Computed values

crystal; symmetry; system; method; remark; result
tetragonal Ti3Ir4In; P4/mmm; neutral vacant indium site (VIn), cell size N_atoms = 32; DFT (r2SCAN); -; DOS near E_F (about ±0.4 eV) 0.544 states/eV per atom
orthorhombic YTiCu6; Pmm2; -; HSE12s; -; DOS near E_F (about ±0.4 eV) 0.457 states/eV per atom
tetragonal Ba2CaRuO6; I4/m; sulfur on the oxygen site (SO) (site 1 of 2), x_S = 8.33%; DFT-PBEsol; not the ground state; "DOS near E_F (about ±0.4 eV) 0.413 states/eV per atom; spin polarization ratio near the Fermi energy 55.27 %; M_tot per cell 3.917 Bohr magnetons; maximum spin magnetic moment on a single atom 1.026 Bohr magnetons"
L12 TiPd3; Pm-3m; niobium on the titanium site (NbTi), substitution level 1/8; WC; doubtful; DOS near E_F (about ±0.4 eV) 1.083 states/eV per atom
monoclinic MnFe2PtCo2; P2/m; -; DFT (r2SCAN); -; "DOS near E_F (about ±0.4 eV) 0.522 states/eV per atom; spin polarization ratio near the Fermi energy -46.23 %; maximum spin magnetic moment on a single atom 3.797 Bohr magnetons"
B7N5P2; R3m; Si substituting for P (site 2 of 2), 25% Si; GFN1-xTB (tight binding); -; DOS near E_F (about ±0.4 eV) 0.038 states/eV per atom
rhombohedral NiCu3; R-3m; -; hybrid DFT (HSE06); -; "DOS near E_F (about ±0.4 eV) 0.305 states/eV per atom; G_Hill 43.41 GPa; E_Hill 118.6 GPa; C11 231.4 GPa; C12 117.8 GPa; C13 97.53 GPa"
cubic CuSbTe; P2_13; phosphorus on the tellurium site (PTe), substitution level 1/8; DFT-PBEsol; -; DOS near E_F (about ±0.4 eV) 0.433 states/eV per atom
trigonal RhZn2Al6; P31m; -; DFT (r2SCAN); -; DOS near E_F (about ±0.4 eV) 0.332 states/eV per atom
hexagonal Ru7Ir3; P-6m2; -; DFT-PBEsol; -; DOS near E_F (about ±0.4 eV) 0.865 states/eV per atom
Hf4C2SbTe; P-6m2; -; HISS; -; DOS near E_F (about ±0.4 eV) 0.231 states/eV per atom
monoclinic Ba3Ga2Si4; C2/m; copper on the gallium site (CuGa), substitution level 1/6; BEEF-vdW; -; DOS near E_F (about ±0.4 eV) 0.427 states/eV per atom
AgAl; I4mm; neutral Ag vacancy (site 2 of 4), 24-atom cell; r2SCAN+D3(BJ); -; DOS near E_F (about ±0.4 eV) 0.345 states/eV per atom
tetragonal ZrNi4P2; P4_2/mnm; neutral vacant zirconium site (VZr), cell size N_atoms = 28; r2SCAN+rVV10; -; DOS near E_F (about ±0.4 eV) 0.657 states/eV per atom
Co6Pd; R-3m; -; DFT (r2SCAN); -; "DOS near E_F (about ±0.4 eV) 0.808 states/eV per atom; spin polarization ratio near the Fermi energy -67.22 %; maximum spin magnetic moment on a single atom 1.928 Bohr magnetons"
hexagonal Hf2Fe3Pt; P6_3/mmc; gold on the iron site (AuFe), substitution level 1/18; DFT (r2SCAN); doubtful; "DOS near E_F (about ±0.4 eV) 0.841 states/eV per atom; spin polarization ratio near the Fermi energy -8.77 %; M_tot per cell 13.14 Bohr magnetons; maximum spin magnetic moment on a single atom 2.632 Bohr magnetons"